Simulation summary

ZrNbO₄ (space group P-1, no. 2) by r²SCAN => formation energy from the elements -3.2 eV atom⁻¹
NbMoFeRu₃ZnSn (101) (space group P4/nmm, no. 129) by GGA-PBEsol => γ_surf 2.5 J/m^2
HgNiSe₂ (space group I2₁2₁2₁, no. 24) by r²SCAN+rVV10 => atomic volume 24 Å^3/atom
Ca₄HfAs₄ (space group P2₁2₁2₁, no. 19) by r²SCAN+rVV10 => atomic volume 25 Å^3/atom
wurtzite AlAs by diffusion Monte Carlo on cohesion (with LDA's fixed nodes) => E_coh (DMC) 3.85 eV atom⁻¹ [observed: AlAs (F-43m): cohesive energy 3.78 eV per atom (bulk 3D crystal)]
FeNi₄GeTe₂ (space group R3m, no. 160) by r²SCAN => formation energy from the elements -0.2 eV atom⁻¹
ordered W₀.₅Mo₁.₅N₃ (space group P6₃22, no. 182) by r²SCAN => atomic volume 11 Å^3/atom
PtHf2S5 (space group C2/m) by r²SCAN+rVV10 => atomic volume 22 Å^3/atom
Fe₂Ge (011) (space group Pbcm, no. 57) by r²SCAN => γ_surf 1.3 J/m^2
Si2Sb3 (space group P21/m) by r²SCAN+rVV10 => total magnetic moment per atom 0.0 μB per atom
SrCu6O8 (space group Fm-3m) by HSE => calculated band-gap energy 0.0 eV
Lu₂ZnO₄ (space group Pnma, no. 62) by r²SCAN => atomic volume 13 Å^3/atom